GaAl3O6 [R-3], R-3 order with 12% unlike pairs / PBEsol (remark: doubtful: it includes the strain energy of another functional's geometry) / relative energy E_rel (reference: R3 ordering): 1.350 meV per atom
ScIn3O6 [R32, No. 155], ordered, space group R32, 38% unlike pairs / PBE / relative energy E_rel (reference: R3 ordering): -0.575 meV per atom
InGa3O6 [R-3, No. 148], ordered, space group R-3, 50% unlike pairs / PBE (remark: doubtful: it includes the strain energy of another functional's geometry) / relative energy E_rel (reference: R3 ordering): 8.356 meV per atom
Ga3AlO6 [R-3, No. 148] / revPBE (remark: doubtful: it includes the strain energy of another functional's geometry) / relative energy E_rel (reference: R3 ordering): 2.263 meV per atom